Simulation summary

| Compound | Space group | Case | Method | Remark | Result |
|---|---|---|---|---|---|
| α-cristobalite SiO₂(101) with a surface NH₂ density of 4.9 nm⁻² | - | band of the N-C stretch of CH3 bonded to N (mixed with the N-C stretch of CH2 bonded to C and N; skeletal bend at Hf bonded to five N; the higher in wavenumber of 2 such; one mode per cell) at the reacting site after the step N-H* + Hf(NEtMe)4 → N-Hf(NEtMe)3* + HNEtMe, lateral cell size 1.6 nm² | r²SCAN+rVV10 | not checked against measurements; one of several forms of this termination; the product may have lower forms | infrared intensity (per cell, field normal to the surface) 5.8 km/mol |
| a-InGaZnO₄ (low density, 5.24 g/cc) | - | Zn atom (bonded to 5 O; to 4 O without the defect; 2.89 Å from the defect) at interstitial H (charge +1; as a hydroxyl; nearest metals Ga at 2.5 Å, Zn at 2.5 Å, Zn at 2.9 Å, In at 3.1 Å and In at 3.4 Å) | r²SCAN | not checked against measurements; a learned potential made the glass; without the cell's charged background, about 0.2 eV higher per unit of positive charge; with the core hole its sign may differ | initial-state Zn 1s binding-energy shift (relative to its element's mean in the defect-free film) -0.16 eV; initial-state Zn 1s binding-energy shift (relative to the same atom without the defect) -0.12 eV |
| diamond cubic Si | Fd-3m | N on Si's site next to Sb on Si's site, charge 0, C3v symmetry, local vibrational mode: the only one, 2-fold degenerate | HSE06 at r²SCAN's lattice | - | harmonic wavenumber (64-site cell, one k-point) 701 cm-1 |
| AlN(10-10), with one OH on each top Al and one H on each top N, after adsorbing 4.3 HCl per nm² | - | removal of one surface atom as AlCl3(g), 0.93 nm² cell | r²SCAN+rVV10 | not checked against measurements; a rebuilt layer, which a real surface needn't reach; an upper bound; the starting surface has a lower form | removal energy (at the easiest site found, with any ligands taken from the surface) 5.32 eV |
| adsorbate-free Cu(111) | - | O atom (in O2; bonded to O, and to Cu of the surface) of reacted O3 (split into O2 (on Cu) and O (on Cu)), at a coverage of 1.14/nm² | RPBE ΔSCF on r²SCAN+rVV10 geometries | other products may be lower | core-level O 1s binding energy (from the Fermi level, calibrated to one measured line) 529.97 eV |
| the gas-phase dissociative ionization e⁻ + TeI → Te + I⁺ + 2 e⁻ | - | - | ωB97M-V//ωB97X-D3(BJ) | not checked against measurements | thermochemical threshold energy at 0 K 12.02 eV |
| reaction ScBr₂(NH₂)(g) → ScBr₂(g) + NH₂(g) | - | - | B2GP-PLYP-D3(BJ)//ωB97X-D3(BJ) | not checked against measurements | bond dissociation energy at 0 K 4.47 eV |
| the second intermediate in the aqueous cleavage of the Si-O bond of Si(NH2)(OH)2-OSiH3 (a cluster model of silicon oxynitride) by HF2⁻ | - | 3 further explicit waters, etchant at 1 mol/L, associative path; at this point: adduct | B3LYP-D4/C-PCM | - | Si-O distance (bond to the leaving group) 1.743 Å |
| aminated monoclinic HfO2(001), with 3.8 bridging NH2 and 3.8 bridging OH per nm² | - | reaction N-H* + MoO2Cl2 → N-MoO2Cl* + HCl (first ligand exchange), 1.06 nm² slab cell | r²SCAN+rVV10 | - | length of the new Mo-N bond in the product 1.96 Å |
| *CH₃O → *HCHO + *H on NbSi₂(101̄2) (Si-terminated) | - | - | harmonic transition-state theory on RPBE//rev-vdW-DF2 | - | log10 of the forward rate constant in s⁻¹ (200 °C) -3.7; log10 of the forward rate constant in s⁻¹ (300 °C) -0.9; log10 of the forward rate constant in s⁻¹ (400 °C) 1.0 |
| a-Si₃N₄ (4.3 NH₂/nm², 4.3 NH/nm²) after the reaction N-H* + WCl₅ → N-WCl₄* + HCl | - | reaction WCl4* + H2 → WHCl3* + HCl, lateral cell area: 1.16 nm² | r²SCAN+rVV10 | one patch of a glass that a learned potential made; the slab has a lower form | Bader charge of the reacting N atom at the transition state -2.02 e; Bader charge of the reacting W atom at the transition state 2.20 e; Bader charge of the reacting Cl atom at the transition state -0.64 e |
| gaseous CoBr2 | - | name: cobalt dibromide | PBE0-D3(BJ)//ωB97X-D3(BJ) | not checked against measurements | vertical ionization energy 10.01 eV; vertical electron affinity 2.49 eV; adiabatic electron affinity 2.54 eV; anion vertical detachment energy 2.65 eV |
| NH₃ adsorbed on Ir(111) | - | simulation cell of 1.03 nm² in the surface plane | rev-vdW-DF2 | - | work function (1.0 per nm²) 4.73 eV; mean Bader charge per adsorbate (1.0 per nm²) 0.22 e; work function (1.9 per nm²) 3.92 eV; mean Bader charge per adsorbate (1.9 per nm²) 0.19 e; work function (2.9 per nm²) 3.31 eV; mean Bader charge per adsorbate (2.9 per nm²) 0.17 e |
| clean (101̄0) face of GaN | - | reaction NH3(g) → NH2* + H* (dissociative adsorption; NH2 goes to the Ga atom and H to the N atom) at two bonded surface atoms (bare Ga and bare N), 1.32 nm² slab cell | transition-state theory on RPBE//r²SCAN+rVV10 | r2SCAN+rVV10 missed its lab check on barriers | log10 of the rate constant of crossing the barrier in s⁻¹ (from the adsorbed state, 700 °C) 9.6; log10 of the rate constant of crossing the barrier in s⁻¹ (from the adsorbed state, 900 °C) 10.3; log10 of the rate constant of crossing the barrier in s⁻¹ (from the adsorbed state, 1100 °C) 10.7 |
| pristine RuAl(110) | - | C atom (bonded to 3 H and In, and to Ru of the surface; one of 2 alike) of intact adsorbed InMe3, at a coverage of 1.00/nm² | r²SCAN on r²SCAN+rVV10 geometries | at best metastable, as a reacted form is lower | Bader charge of C (ground state) -0.44 e; Bader charge of C (with the core hole, counting its charge) -1.21 e; adsorbate's gain of Bader electrons with the core hole (which overstates the charge transfer) 0.58 |
| zinc-blende-type GaN alloyed with Zn and Si at cation fractions of 8.33% and 8.33%, respectively | - | cell and ions relaxed to zero stress, single Ga₄₀Zn₄Si₄N₄₈ SQS cell | HSE06 on r²SCAN+rVV10 geometries | not checked against measurements | highest filled level relative to the wurtzite phase's (aligned at the anions) 0.11 eV; lowest empty level relative to the wurtzite phase's (aligned at the anions) -0.13 eV |
| Sr-doped monoclinic Hf₀.₂₅Zr₀.₇₅O₂ (P21/c) with Sr on 3.12% of cation sites and charge-compensating vacancies on 1.56% of O sites | - | cell and ions relaxed to zero stress, single Zr₂₄Hf₇SrO₆₃ SQS cell | PBEsol | not checked against measurements | shortest edge of the pseudocubic cell 5.131 Å; middle edge of the pseudocubic cell 5.217 Å; longest edge of the pseudocubic cell 5.301 Å |
| indium zinc oxide (amorphous, 1 In per 1 Zn) | - | Zn atom (neighbours O at 1.88, 1.90, 1.93 and 2.30 Å; nearest metal In at 3.01 Å), quenched, defect-free, sample ID 2 | HSE06 ΔSCF on r²SCAN geometries | not checked against measurements; a learned potential made the glass | core-level Zn 2p binding-energy shift (relative to its element's mean in the defect-free film) 0.25 eV |
| amorphous hydrogenated silicon nitride (SiN:H) with 20 atomic percent hydrogen (simulation cell Si₄₄N₆₂H₂₆) | - | reaction Si-N + HBr → Si-Br + H-N of one molecule with one Si-N bond, one 1.74 Å bond, chosen for its low-lying saddle point, between the attacked Si (bonded to 4 N) and the leaving N (bonded to 1 H and 2 Si, at 115° and 124° to the bond) | r²SCAN+rVV10 | this method missed its lab check on reaction energies; the glass is a bond-switching model; the molecule falls apart with no barrier; the attacked bond doesn't fully break; includes a lasting rearrangement of the glass | reaction energy (from the free gas and the empty glass, negative if favourable) -0.52 eV |
| clean molybdenum (110) surface | - | reaction Ru(EtCp)2 → C14H17Ru* + H* (by C-H scission; Ru(EtCp)2 = bis(ethylcyclopentadienyl)ruthenium) at a full inhibitor layer of pyridine (bound by pyridine → C5H4N* + ½ H2; 4.6 per nm²), 1.54 nm² periodic slab, gas held at 10 Pa | transition-state theory on r²SCAN+rVV10 | not checked against measurements; assumes that the H is carried off; the inhibitors move aside, over an unknown barrier; with estimated vibrations | log10 of the net rate per site in s⁻¹, ignoring competing reactions (150 °C) -13.1; log10 of the net rate per site in s⁻¹, ignoring competing reactions (250 °C) -10.9; log10 of the net rate per site in s⁻¹, ignoring competing reactions (350 °C) -9.4 |
| 0.25 ML O(hcp)/Ru(0001)-(2×2) | - | N atom (bonded to H and 2 C, and to Ru of the surface) of intact adsorbed HNMe2, at a coverage of 0.99/nm² | RPBE ΔSCF on r²SCAN+rVV10 geometries | not checked against measurements | core-level N 1s binding-energy shift (relative to N bonded to H and 2 C in gaseous HNMe2, after adding the adsorbate-free surface's work function) -0.03 eV |
| a C vacancy near the interface of SiO2 on 4H-SiC(11-20) | - | 0.8 Å into the 4H-SiC from interface 2, at a site bonded to 1 O + 3 Si | HSE06 | one site in one model; a charge may be bound only by the small cell | net spin moment (charge state -3) 1 μB; shortest distance across the vacancy, O-Si (charge state -3) 1.74 Å; largest Hirshfeld spin of one atom, on Si (charge state -3) 0.17 μB |
| initially bare α-Al2O3(0001), after replacing 5.1 O per nm² by 2 Br each | - | removal of one surface atom as AlBr3(g), 1.37 nm² cell | rev-vdW-DF2//r²SCAN+rVV10 | not checked against measurements; a rebuilt layer, which a real surface needn't reach; an upper bound | removal energy (at the easiest site found, with any ligands taken from the surface) 0.71 eV |
| As1 In1 | - | Ge at the As position, q = -1, defect density 1×10²⁰ cm⁻³, without phonon-carrier scattering | HSE06 (partly with r²SCAN force constants) + T-matrix and Boltzmann transport | the same calculation in r2SCAN missed its lab check on dopants that give free carriers; the defect's scattering is probably a little low; the change in the bonds probably reaches beyond the atoms calculated | mean phonon-defect scattering rate (0.5 THz) 0.0064 ns⁻¹; mean phonon-defect scattering rate (1 THz) 0.22 ns⁻¹; mean phonon-defect scattering rate (1.5 THz) 9.9 ns⁻¹; mean phonon-defect scattering rate (2 THz) 9.4 ns⁻¹ |
| Ce-doped polar orthorhombic Hf₀.₅Zr₀.₅O₂ (Pca2₁) with Ce on 9.38% of cation sites | - | zero stress, single Zr₁₅Hf₁₄Ce₃O₆₄ SQS, homogeneous polarization switching via Pbcm, O ions crossing the cation planes | HSE06 on r²SCAN+rVV10 geometries | not checked against measurements | switching barrier 176.9 meV per formula unit |
| pair of neutral As and Hg atoms in vacuum | - | lowest-lying state found, central collision (b = 0), energy in the centre-of-mass frame | scalar-relativistic CCSD(T) | not checked against measurements | distance of closest approach (at 1000 eV) 0.690 Å; distance of closest approach (at 3000 eV) 0.508 Å |
| amorphous In-Ga-Zn-O (In:Ga:Zn = 4:1:1) | - | O atom (neighbours In at 2.08 Å (which has 4 O), In at 2.11 Å (6 O), Zn at 2.11 Å (4 O), In at 2.25 Å (6 O); 2.93 Å from the defect) at an O vacancy holding one H (charge 0; as H on metal; the missing O was bonded to 3 In and 1 Ga; nearest metals In at 1.8 Å, In at 1.9 Å, In at 2.5 Å, In at 3.3 Å and In at 3.4 Å) | HSE06 on r²SCAN geometries | not checked against measurements; a learned potential made the glass; it may ionize in a larger cell; this form is never the stable one in HSE06 | isotropic ¹⁷O hyperfine coupling -68.0 MHz; principal ¹⁷O hyperfine value (smallest in size) -52.0 MHz; principal ¹⁷O hyperfine value (middle in size) -52.0 MHz; principal ¹⁷O hyperfine value (largest in size) -100 MHz |
| GeO₂ (amorphous) | - | reaction Ge-O + H2O → Ge-OH + H-O of one molecule with one Ge-O bond, scission of a representative 1.76 Å bond, with 4 O around the attacked germanium and 2 Ge subtending 126° at the leaving oxygen | r²SCAN on r²SCAN+rVV10 geometries | barely checked against measurements; a learned potential made the glass; other bonds change too; probably about 0.2 eV too low, to judge by coupled cluster on molecules; the highest of 2 saddles; includes the molecule's move from another atom, where it may react more easily | activation barrier (from the molecule's lowest state beside the bond) 1.45 eV |
| Si(001)-(2×1) with all other surface sites capped by H | - | reaction AsH2* + H* → AsH* + H2(g) (elimination from an adsorbed fragment; the group's H leaves with the other site's H) at the two atoms of one dimer (Ge-AsH2 and Ge-H), 2.36 nm² slab cell | rev-vdW-DF2//r²SCAN+rVV10 | not checked against measurements | reaction energy (to the separated products, at the best site found) 0.73 eV |
| fluorinated β-Ga₂O₃(010) with 11.6 F/nm² | - | reaction Ga* + F* + Ga(NMe2)3(g) → Ga(NMe2)* + GaF(NMe2)2(g) at a top Ga atom (originally bonded to 3 F and 2 O), lateral cell area of 1.37 nm² | RPBE//r²SCAN+rVV10 | not checked against measurements; the surface is metastable, as it has a lower form | reaction energy of the ligand's uptake -0.89 eV |
| wurtzite GaN with Zn on 2.08% of the cation sites and O on 2.08% of the anion sites | - | stress-free, one quasi-random Ga47ZnN47O cell, uniform polarization reversal through the layered hexagonal structure | r²SCAN | - | spontaneous polarization (half the charge switched along c) 132.4 μC/cm² |
| amorphous In-Ga-Zn-O (In:Ga:Zn = 1:3:2) | - | O atom (neighbours Ga at 1.84 Å (which has 4 O), In at 2.03 Å (5 O), Zn at 2.13 Å (5 O); 2.58 Å from the defect) at interstitial H (charge -1; as H on metal; nearest metals Zn at 1.7 Å, In at 1.8 Å, Ga at 2.8 Å, In at 3.2 Å and Zn at 3.2 Å) | HSE06 on r²SCAN geometries | such values missed their lab check; a learned potential made the glass; the structure isn't a minimum in HSE06; usually not the lowest form at this charge | quadrupole coupling C_Q of ¹⁷O 2.86 MHz; field-gradient asymmetry η 0.81 |